Calculated properties

the reaction (CH3)2NNH2* → N(CH3)2* + NH2* on Ir(111) precovered with 9.7 F per nm², 1.03 nm² cell; harmonic transition-state theory on rev-vdW-DF2 (remark: this method missed its lab check on clean surfaces' barriers; the barrier may be too low, as DFT didn't follow the whole path; any barrier to entering the layer is left out); log₁₀ of the reaction probability per gas-surface collision at 300 °C, without blocking by the layer: 0.0